DFT results

r2SCAN+rVV10 gives the reaction Sn-O + NH3 → Sn-NH2 + H-O of one molecule with one Sn-O bond in non-crystalline SnO2 (transition state at a representative Sn–O bond (2.12 Å), attacked Sn environment 6 O, leaving O environment 4 Sn at 95°, 100° and 117° to the bond) (remark: a learned potential made the glass; other bonds change too) an imaginary wavenumber with the rest of the glass held still of 55 cm-1, a distance from the attacked Sn to the leaving O of 2.71 Å, a distance from the attacked Sn to the molecule's N of 2.65 Å, a distance from the molecule's N to the transferred H of 1.22 Å and a distance from the leaving O to the transferred H of 1.18 Å.
r2SCAN+rVV10 predicts that the reaction Si-O + H2S → Si-SH + H-O of one molecule with one Si-O bond in amorphous silicon oxycarbide with 9% C and no H (modelled as Si42C10O64) (at one 1.67 Å bond picked for a low transition state and for a low product, with the attacked Si bonded to 4 O, and the leaving O to 2 Si at an angle of 133° to the bond, at the transition state) (remark: the glass is a bond-switching model) has an imaginary wavenumber with the rest of the glass held still of 814 cm-1, a distance from the attacked Si to the leaving O of 1.94 Å, a distance from the attacked Si to the molecule's S of 2.40 Å, a distance from the molecule's S to the transferred H of 1.53 Å and a distance from the leaving O to the transferred H of 1.33 Å.
r2SCAN+rVV10 gives the reaction Si-Si + HCl → Si-Cl + H-Si of one molecule with one Si-Si bond in amorphous Si40O70 (SiOₓ, x = 1.75) (at the saddle point for a chosen 2.34 Å Si–Si bond whose attacked Si is bonded to 3 O and 1 Si and whose leaving Si is bonded to 3 O and 1 Si at 102°, 115° and 120° to it) (remark: the glass is a bond-switching model; other bonds change too; the highest of 2 saddles) an imaginary wavenumber with the rest of the glass held still of 657 cm-1, a distance from the attacked Si to the leaving Si of 2.67 Å, a distance from the attacked Si to the molecule's Cl of 2.98 Å, a distance from the molecule's Cl to the transferred H of 1.81 Å and a distance from the leaving Si to the transferred H of 1.67 Å.
r2SCAN+rVV10 gives the reaction P-O + H2S → P-SH + H-O of one molecule with one P-O bond in borophosphosilicate glass with three B and two P to 14 Si (modelled as Si28B6P4O75) (at one 1.57 Å bond picked as typical, with the attacked P bonded to 4 O, and the leaving O to 1 P and 1 Si at an angle of 123° to the bond, at the transition state) (remark: the glass is a bond-switching model) an imaginary wavenumber with the rest of the glass held still of 864 cm-1, a distance from the attacked P to the leaving O of 1.87 Å, a distance from the attacked P to the molecule's S of 2.33 Å, a distance from the molecule's S to the transferred H of 1.49 Å and a distance from the leaving O to the transferred H of 1.36 Å.
r2SCAN+rVV10 predicts that the reaction Si-H + H2 → Si-H + H2 of one molecule with one Si-H bond in Si-rich hydrogenated amorphous silicon nitride (a-SiN:H, 13 at.% H, Si52N56H16 supercell) (at one 1.48 Å bond picked as typical, with the attacked Si bonded to 1 H and 3 N, and the leaving H to 1 Si, at the transition state) (remark: the glass is a bond-switching model; other bonds change too) has an imaginary wavenumber with the rest of the glass held still of 1324 cm-1, a distance from the attacked Si to the leaving H of 1.75 Å, a distance from the attacked Si to the molecule's attacking H of 1.68 Å, a distance from the molecule's attacking H to the transferred H of 1.08 Å and a distance from the leaving H to the transferred H of 1.03 Å.
r2SCAN+rVV10 predicts that the reaction Ti-O + NH3 → Ti-NH2 + H-O of one molecule with one Ti-O bond in non-crystalline SrTiO3 (at one 1.78 Å bond picked as typical, with the attacked Ti bonded to 4 O, and the leaving O to 1 Ti and 3 Sr at angles of 99°, 108° and 133° to the bond, at the transition state) (remark: a learned potential made the glass; other bonds change too; the attacked bond doesn't fully break) has an imaginary wavenumber with the rest of the glass held still of 381 cm-1, a distance from the attacked Ti to the leaving O of 1.96 Å, a distance from the attacked Ti to the molecule's N of 2.33 Å, a distance from the molecule's N to the transferred H of 1.45 Å and a distance from the leaving O to the transferred H of 1.09 Å.
r2SCAN+rVV10 gives the reaction Al-O + NH3 → Al-NH2 + H-O of one molecule with one Al-O bond in non-crystalline LaAlO3 (activated complex, typical bond of 1.76 Å, Al bonded to 4 O, leaving O to 2 Al and 1 La at 120° and 134° to it) (remark: a learned potential made the glass; other bonds change too; the attacked bond doesn't fully break) an imaginary wavenumber with the rest of the glass held still of 743 cm-1, a distance from the attacked Al to the leaving O of 1.90 Å, a distance from the attacked Al to the molecule's N of 2.08 Å, a distance from the molecule's N to the transferred H of 1.21 Å and a distance from the leaving O to the transferred H of 1.24 Å.
r2SCAN+rVV10 gives the reaction Si-O + CH3OH → Si-OCH3 + H-O of one molecule with one Si-O bond in Si32C16O48H32 supercell representing OSG (SiCOH) with one CH2 bridge per three oxygen bridges (at one 1.64 Å bond picked for a low product, with the attacked Si bonded to 3 O and 1 C, and the leaving O to 2 Si at an angle of 135° to the bond, at the transition state) (remark: the glass is a bond-switching model) an imaginary wavenumber with the rest of the glass held still of 302 cm-1, a distance from the attacked Si to the leaving O of 1.98 Å, a distance from the attacked Si to the molecule's O of 1.84 Å, a distance from the molecule's O to the transferred H of 1.32 Å and a distance from the leaving O to the transferred H of 1.10 Å.
r2SCAN+rVV10 predicts that the reaction Ge-Se + CH3OH → Ge-OCH3 + H-Se of one molecule with one Ge-Se bond in amorphous GeSe (at one 2.58 Å bond picked as typical, with the attacked Ge bonded to 2 Se and 1 Ge, and the leaving Se to 3 Ge at angles of 92° and 93° to the bond, at the transition state) (remark: a learned potential made the glass; other bonds change too) has an imaginary wavenumber with the rest of the glass held still of 283 cm-1, a distance from the attacked Ge to the leaving Se of 3.20 Å, a distance from the attacked Ge to the molecule's O of 1.89 Å, a distance from the molecule's O to the transferred H of 1.48 Å and a distance from the leaving Se to the transferred H of 1.61 Å.